Simulation summary

HSE06 gives Cd5HgS3Te3 (Cm) (+1.6% biaxial strain in the (001) plane) a volume of 30.6 Å³ per atom. r²SCAN gives CuMnZr2 (Immm) (under biaxial strain of +3% in the (001) plane) a volume of 17.2 Å³ per atom. DSH predicts that CGd2N2O2 (P-3m1) has a largest atomic spin magnetic moment of 6.926 μB. LDA gives NiAuSn4 (P4/mmm) (remark: doubtful: it includes the strain energy of another functional's geometry) a formation enthalpy of -0.16 eV atom⁻¹. AM05 gives Mo4Pd3Pt (Fmm2) a calculated E_gap of 0.00 eV. MACE-MPA-0 (machine-learned potential) predicts that Mn2PbSiY (I4mm) (remark: not the ground state) has a lowest zone-centre optic mode frequency (negative when imaginary) of 81.99 cm-1. r²SCAN gives Ag3AuZn (P1) a mass density of 11.65 g/cc, a nearest-neighbor distance averaged over all atoms of 2.785 angstrom and a b lattice parameter of 6.520 angstrom. HSE06 gives Al3Au2Hf3Ir (P-62m) a calculated E_gap of 0.00 eV.